Simulation summary

crystal; symmetry; case; method; remark; result; experimental value
Al3Ga2InAs6; P1; Sb-on-As substitution (site 4 of 6), 1 out of 12; PET-OMat-S (machine-learned potential); -; substitution energy 0.61 eV; -
TiHfN2; P3m1; Zr-on-Hf substitution (site 2 of 3), 1 out of 12; PBE; -; "cell length a 3.130 angstrom; lattice constant c 15.15 angstrom; mean dopant–neighbour distance over the 6 closest atoms 2.271 angstrom; relative change in volume per atom 0.173 %"; -
HfZrTaSe6; P312; sheet, 2 layers; rev-vdW-DF2; -; DOS within ~0.2 eV of E_F 0.382 states/eV per atom; -
RuRh3Al4; Im-3m; -; r2SCAN; -; "isotropic aggregate V_S 3.951 km s⁻¹; θ_D from elastic constants 553.4 K"; -
SnMgGe2O4; -; two-dimensional crystal; SCAN; -; E_form -1.50 eV atom⁻¹; -
TiTa2; P-3m1; (0001) surface, 8.5 Å film; vdW-DF2; doubtful: it includes the strain energy of another functional's geometry; surface energy 2.47 J/m2; -
Al2Ga2As3P; Fmm2; -; GFN1-xTB (tight binding); -; "isotropic aggregate V_S 2.755 km s⁻¹; θ_D from elastic constants 324.1 K"; -
wurtzite MgSe; P63mc; (10-10) surface, 7.3 Å film; HSE06@PBE; -; computed band gap 3.70 eV; bulk MgSe (zinc blende, F-43m): band gap = 4.05 eV (300 K)